compound  space group  case  method  result
monoclinic zirconia  P21/c  substitutional rhodium impurity at the zirconium site, charge -3, atom: O with 2 Zr at 2.02 to 2.14 Å and 1 Rh at 2.09 Å, 2.1 Å from the defect  r2SCAN  net Bader charge on O in the ground state -1.23 e; O Bader charge variation ΔQ with respect to the perfect lattice 0.07 e
monoclinic hafnium oxide  P21/c  complex of a substitutional carbon impurity at the oxygen site and a substitutional scandium impurity at the hafnium site, charge state +3, at the O site coordinated by 3 Hf at 2.04–2.14 Å  r2SCAN  Bader atomic charge at a single O site (distance to defect centre: 1.5 Å) -1.30 e; Bader atomic charge at a single O site (distance to defect centre: 1.6 Å) -1.29 e; Bader atomic charge at a single O site (distance to defect centre: 2.3 Å) -1.36 e; Bader atomic charge at a single O site (distance to defect centre: 2.7 Å) -1.35 e; average Bader charge of 2 Hf atoms 3.0 Å from the defect center 2.60 e; partial charge q from Bader analysis of one O atom 3.0 Å away from the defect center, the lower in signed value of 2 types there -1.33 e